Calculated properties

compound, system, functional, remark, result
interstitial F in amorphous InGaZnO4 of low density (5.53 g/cm³), "at a site where it rests at charge -1 as a fluoride ion, with F bonded to Zn at 1.97 Å, In at 2.29 Å, Zn at 2.38 Å, Fermi level at the conduction band minimum, against ½F2", DD-PBE0, a learned potential made the glass; not checked against measurements; one site in one model, formation energy (charge -1) -3.50 eV
CH3C(O)CHCCH/Mo(321) adsorption system, -, RPBE//rev-vdW-DF2, the same calculation in rev-vdW-DF2 missed its lab check, "formation energy (against CH4(g), H2O(g) and H2(g)) 4.29 eV"
Ir(CH2CHCHCH2)Cp adsorbed on Ir(211), -, r2SCAN+rVV10//rev-vdW-DF2, the same calculation in rev-vdW-DF2 missed its lab check, "formation energy (against Ir(CH2CHCHCH2)Cp(g)) -5.11 eV; formation energy (against Ir(s), CH4(g) and H2(g)) 7.54 eV"
NH2N/Ru(10-15) adsorption system, -, RPBE//rev-vdW-DF2, the same calculation in rev-vdW-DF2 missed its lab check, formation energy (against NH3(g) and H2(g)) 1.50 eV